Compound, Space group, Theory, Remark, Theoretical bandgap [eV]
HoPaSe₄, C2/m, HSE06, 4f levels left out, 1.89
Y₂GaSnGe, Pmmn, r2SCAN, -, 0.00
KCu₂PdBr₈, P1̄, r2SCAN+rVV10, -, 0.00
CsNa2WBr8, P-1, HSE06, -, 1.17
CuMg₆CoO₈, P4/mmm, HSE06, -, 0.96
PaZrI₆, P3̄1m, HSE06, -, 1.25
Sc2ZrAg6, C2/m, r2SCAN, -, 0.00
Ca2CoF7, Pnma, HSE06, -, 4.38
C₂₆H₁₈Br₂N₂Ni, P1̄, HSE06, -, 3.52
Co₂CrGe Heusler alloy, -, HSE06, -, 0.00
Rb₂ScSi₄O₁₀F, I4/m, HSE06, -, 6.61
Sr₂RhTeO₆, C2/m, r2SCAN, -, 0.64
K₂HgBrCl₃, R3̄m, HSE06, -, 3.87
SrNi₃(CO₃)₄, R32, HSE06, -, 5.01
Nb2AuSn, I4/mmm, r2SCAN, -, 0.00
RbYPo2, R-3m, HSE06, -, 1.72
Cu3TiS4, I-42m, HSE06, -, 0.00
NiAgSb2, P-3m1, r2SCAN, -, 0.00
Ba₂ScMoO₆, P4₂/mnm, HSE06, -, 1.05
CsKSiF₆, P312, HSE06, -, 8.43
KNaO, P4/nmm, HSE06, -, 3.84
GdBiOSe₂, P4/nmm, HSE06, -, 1.00
C₁₀H₁₈N₂O₈Zn, P2₁/c, HSE06, -, 4.60
NaAlSeS, Cc, HSE06, -, 4.13